When a 2D sheet of ordered In0.75Ga0.25Te is calculated with TPSS, the orientationally averaged effective hole mass (harmonic average) is 2.703 m₀.
We ran r²SCAN+D3(BJ) on Al3SbAs2 in #156 and found that its orientationally averaged effective hole mass (harmonic average) is 0.267 m₀.
We ran DFT-LDA on Pb2STe in Pm and found that its orientationally averaged effective hole mass (harmonic average) is 0.163 m₀.
We ran PBE+D3 on Cs2SrZnBr6 in #87 (remark: doubtful) and found that its orientationally averaged effective hole mass (harmonic average) is 1.562 m₀.
When ScAlO3 in #155 (under uniaxial strain of +2% in the [0001] direction) is calculated with DFT-LDA (remark: doubtful), the orientationally averaged effective hole mass (harmonic average) is 1.729 m₀.
We ran DFT (PBE) on MgZn5O6 in P3m1 and found that its orientationally averaged effective hole mass (harmonic average) is 0.596 m₀.
When Al3As2PO12 in #5 (under uniaxial strain of -1.6% in the [001] direction) is calculated with DFT (PBE) (remark: doubtful), the orientationally averaged effective hole mass (harmonic average) is 8.960 m₀.
When MgZn5Se6 in #25 is calculated with DFT (PBE) (remark: doubtful: the cell isn't fully relaxed), the orientationally averaged effective hole mass (harmonic average) is 0.246 m₀.
When pyrophanite (MnTiO3) is calculated with r2SCAN meta-GGA (remark: doubtful), the orientationally averaged effective hole mass (harmonic average) is 3.358 m₀.
When ordered MoS0.75Te1.25 in #8 (under uniaxial strain of -2.4% in the [010] direction) is calculated with r²SCAN+rVV10, the orientationally averaged effective hole mass (harmonic average) is 1.442 m₀, the strain energy per atom is 6.337 meV/atom and the uniaxial stress (tension positive) is -3.830 GPa.
When LiCuIn2Te4 in #82 is calculated with DFT (PBEsol), the orientationally averaged effective hole mass (harmonic average) is 0.196 m₀.
We ran DFT (PBEsol) on double perovskite Cs2CuBiCl6 (at 2 GPa) and found that its orientationally averaged effective hole mass (harmonic average) is 0.410 m₀.
We ran vdW-DF-cx on WMo3S8 in Imm2 (+1.6% biaxial strain in the (010) plane, other dimensions held) and found that its orientationally averaged effective hole mass (harmonic average) is 0.642 m₀.
When SnHfSi2O8 in #156 (cell parameters taken from SnGeSi2O8) is calculated with DFT (PBE), the orientationally averaged effective hole mass (harmonic average) is 2.224 m₀.
When AgBiSCl2 in #63 is calculated with r2SCAN meta-GGA, the orientationally averaged effective hole mass (harmonic average) is 0.865 m₀.
When AlBN2 in #160 is calculated with rSCAN (remark: doubtful), the orientationally averaged effective hole mass (harmonic average) is 0.665 m₀.